Calculated properties

Cu2 Lu1 Si2 (I4/mmm, No. 139); DFT (r2SCAN); optical dielectric constant (real part, 633 nm) 1.2; optical dielectric constant (imaginary part, 633 nm) 21
Ag1 Mg2 Ni1 (P4/mmm, No. 123); DFT (r2SCAN); optical dielectric constant (real part, 633 nm) -3.7; optical dielectric constant (imaginary part, 633 nm) 21
Ru1 V8 (I4/mmm, No. 139); DFT (r2SCAN); optical dielectric constant (real part, 633 nm) 2.3; optical dielectric constant (imaginary part, 633 nm) 32
Al1 C4 Ti6 (Cmcm, No. 63); DFT (r2SCAN); optical dielectric constant (real part, 633 nm) 6.5; optical dielectric constant (imaginary part, 633 nm) 19
Ga5 Pt3 Sr2 (Ibam, No. 72); DFT (r2SCAN); optical dielectric constant (real part, 633 nm) -7.1; optical dielectric constant (imaginary part, 633 nm) 16
TbH3 (P-3c1); DFT (r2SCAN); optical dielectric constant (real part, 633 nm) 9.0; optical dielectric constant (imaginary part, 633 nm) 0.46
Mg3Rh2Zn4 (C2/m); DFT (r2SCAN); optical dielectric constant (real part, 633 nm) -0.45; optical dielectric constant (imaginary part, 633 nm) 17
Au1 Mg1 Zn1 (P-62m, No. 189); DFT (r2SCAN); optical dielectric constant (real part, 633 nm) -27; optical dielectric constant (imaginary part, 633 nm) 16
La5 Pb3 Ru1 (P6_3/mcm, No. 193); DFT (r2SCAN); optical dielectric constant (real part, 633 nm) 4.4; optical dielectric constant (imaginary part, 633 nm) 19
B6 Dy2 Ru1 (Pbam, No. 55); DFT (r2SCAN); optical dielectric constant (real part, 633 nm) 14; optical dielectric constant (imaginary part, 633 nm) 17
Ge2 Na1 Pd2 (I4/mmm, No. 139); DFT (r2SCAN); optical dielectric constant (real part, 633 nm) -6.8; optical dielectric constant (imaginary part, 633 nm) 11
Ca2Pd6Zn9 (P6/mmm); DFT (r2SCAN); optical dielectric constant (real part, 633 nm) -12; optical dielectric constant (imaginary part, 633 nm) 13
Ca1 Nb2 Ru3 (P4/mmm, No. 123); DFT (r2SCAN); optical dielectric constant (real part, 633 nm) 6.8; optical dielectric constant (imaginary part, 633 nm) 28
S2 Se1 Y3 (P-3m1, No. 164); DFT (r2SCAN); optical dielectric constant (real part, 633 nm) -6.9; optical dielectric constant (imaginary part, 633 nm) 2.3
Bi1 La2 N1 (P4/nmm, No. 129); r2SCAN+rVV10; optical dielectric constant (real part, 633 nm) 13; optical dielectric constant (imaginary part, 633 nm) 7.5
In2 Sn4 Sr3 (C2/m, No. 12); DFT (r2SCAN); optical dielectric constant (real part, 633 nm) 10; optical dielectric constant (imaginary part, 633 nm) 22
ordered Hf0.25Zr0.25Ti0.5N (P2/m, No. 10); DFT (r2SCAN); optical dielectric constant (real part, 633 nm) -11; optical dielectric constant (imaginary part, 633 nm) 3.3
TaRh3Ga2 (P4/mmm); DFT (r2SCAN); optical dielectric constant (real part, 633 nm) 2.2; optical dielectric constant (imaginary part, 633 nm) 24
Ga1 N3 Ti4 (P6_3/mmc, No. 194); DFT (r2SCAN); optical dielectric constant (real part, 633 nm) -11; optical dielectric constant (imaginary part, 633 nm) 30
Co3 Fe5 (P4/mmm, No. 123); DFT (r2SCAN); optical dielectric constant (real part, 633 nm) -0.16; optical dielectric constant (imaginary part, 633 nm) 20
Ag6 Sc2 Zr1 (C2/m, No. 12); DFT (r2SCAN); optical dielectric constant (real part, 633 nm) -0.89; optical dielectric constant (imaginary part, 633 nm) 15
C1 Ga1 N1 Nb3 (P-3m1, No. 164); DFT (r2SCAN); optical dielectric constant (real part, 633 nm) -2.3; optical dielectric constant (imaginary part, 633 nm) 33
TaNbCrRu (F-43m); DFT (r2SCAN); optical dielectric constant (real part, 633 nm) -3.3; optical dielectric constant (imaginary part, 633 nm) 50
Al1 C2 Zr4 (Cmcm, No. 63); DFT (r2SCAN); optical dielectric constant (real part, 633 nm) 5.6; optical dielectric constant (imaginary part, 633 nm) 13
Co3 Ga4 Mn1 (P4/mmm, No. 123); DFT (r2SCAN); optical dielectric constant (real part, 633 nm) 4.0; optical dielectric constant (imaginary part, 633 nm) 17
Ac1 As1 Ir1 O1 (P4/nmm, No. 129); DFT (r2SCAN); optical dielectric constant (real part, 633 nm) 8.1; optical dielectric constant (imaginary part, 633 nm) 4.0
La3PdAu2 (Cmmm); DFT (r2SCAN); optical dielectric constant (real part, 633 nm) -0.54; optical dielectric constant (imaginary part, 633 nm) 16
PrRhSn (P-62m); DFT (r2SCAN); optical dielectric constant (real part, 633 nm) 11; optical dielectric constant (imaginary part, 633 nm) 19
As1 Bi1 Hg1 (R3m, No. 160); r2SCAN+rVV10; optical dielectric constant (real part, 633 nm) 19; optical dielectric constant (imaginary part, 633 nm) 20
Al1 Co2 W1 (P4/mmm, No. 123); DFT (r2SCAN); optical dielectric constant (real part, 633 nm) 3.8; optical dielectric constant (imaginary part, 633 nm) 24
Ag3 Al2 Sc1 (P6_3/mmc, No. 194); DFT (r2SCAN); optical dielectric constant (real part, 633 nm) -3.7; optical dielectric constant (imaginary part, 633 nm) 15
Er1 Li1 Sn1 (P6_3mc, No. 186); DFT (r2SCAN); optical dielectric constant (real part, 633 nm) 2.4; optical dielectric constant (imaginary part, 633 nm) 26